compound	space group	theory	average volume per atom [Å³/atom]
Li3Be2I7	C2/m	r²SCAN+rVV10	30.6